Computed values

| crystal | symmetry | system | functional | result |
|---|---|---|---|---|
| Tl2ZnHfS4 | C2/m, monoclinic | - | DFT (PBE) | electron effective mass m* 0.68 m0 |
| Pb3F5I | Cmc21, orthorhombic | pressure: 4.5 GPa | DFT (PBEsol) | distance from lead to the furthest atom in its first coordination sphere 2.938 Å; relative change in volume ΔV/V_0 -8.201 % |
| CaCo2O4 | Pnma, orthorhombic | - | DFT (r2SCAN) | mean atomic volume 9.3 Å3/atom |
| Hf3Si3N8 | R3, rhombohedral | - | DFT (PBEsol) | Debye temperature Θ_D from the average sound velocity 467.7 K |